Simulation summary

With GGA-PBE, we obtain for the (111) L12 Fe3Ni surface [Pm-3m] (4.0 Å thick layer) a magnetic moment per atom of 2.16 μ_B/atom.

With GGA-PBEsol, we obtain for rhombohedral Cs2Tl2Cl3F3 [R3m] an E_form of -1.91 eV/atom.

With r²SCAN, we obtain for a (111) film of HfIr3 (about 9 Å thick) an electron work function of 4.80 eV.

Calculations on the (11-20) trigonal AuCuSn2 surface [P-3m1] (4.2 Å thick layer) with GGA-PBE yield an electron work function of 4.52 eV.

Calculations on a neutral Si-on-Ge antisite (next to 2 Ge and 2 Si) in SnSiGe2 [Pmm2] (32-atom cell) with HSEsol yield a computed ε(lowest unoccupied) − ε(highest occupied) of 0.044 eV.

Calculations on β-cesium trichlorochromate(II) with GGA-PBEsol (remark: not the ground state) yield a maximum spin magnetic moment on a single atom of 3.309 μ_B. As measured, CsCrCl3 (phase not stated) has an ordered moment of 3.2 μB (for Cr, neutron diffraction).

Calculations on cubic Li2AgIn [F-43m] with BLYP yield a mean density of states in a window of roughly ±0.4 eV centred on E_F of 0.339 states/eV per atom.

With DFT-LDA, we obtain for an O atom occupying a Cl lattice site in trigonal ZrPCl [P3m1] (1-in-9 doping, with +2.4% equibiaxial strain parallel to (0001)) (remark: doubtful) a total spin moment m_s of the cell of 0.002 μ_B and a maximum spin magnetic moment on a single atom of 0.000 μ_B.